DFT results

Sr2ZnO3 in Immm | BEEF-vdW | lowest zone-center optical phonon frequency (negative if imaginary) -75.32 cm-1
YSc3Al2N6 in P2/m | DFT-PBEsol | lowest zone-center optical phonon frequency (negative if imaginary) 77.29 cm-1
CdPb4S2Se3 in Imm2 | DFT-PBEsol | lowest zone-center optical phonon frequency (negative if imaginary) -35.64 cm-1
In2AsN in P4/mmm, at 4 GPa | DFT-PBEsol | lowest zone-center optical phonon frequency (negative if imaginary) -158.8 cm-1
Al4NP2As in P-4m2 | DFT-r2SCAN | lowest zone-center optical phonon frequency (negative if imaginary) 96.35 cm-1
MgLuNO in Pmma | r2SCAN+D4 | lowest zone-center optical phonon frequency (negative if imaginary) 75.91 cm-1 | ⟨ε∞⟩ 4.566 | directionally averaged long-wavelength refractive index 2.137
SnSiO4 in Cmmm | DFT-PBEsol | lowest zone-center optical phonon frequency (negative if imaginary) 135.0 cm-1 | directionally averaged lattice thermal conductivity κL at 300 K 29.69 W m-1 K-1 | orientation-averaged phonon thermal conductivity at 300 K for isotopically pure material 30.91 W m-1 K-1
K3Ta2BiO9 in P-3m1 | DFT-r2SCAN | lowest zone-center optical phonon frequency (negative if imaginary) 135.4 cm-1